Computed values

D024 ZrPd3 (0001) surface, slab thickness = 20.7 Å by GGA-PBEsol → DOS near EF (about ±0.2 eV) 0.190 states/eV per atom
mullite-type Bi2Al4O9, aluminum-site indium (6-fold site), 1 in every 8 substituted by GW (G₀W₀@r2SCAN) → theoretical largest energy gap near the Fermi level 4.597 eV, theoretical E_gap (HOMO-LUMO) 4.597 eV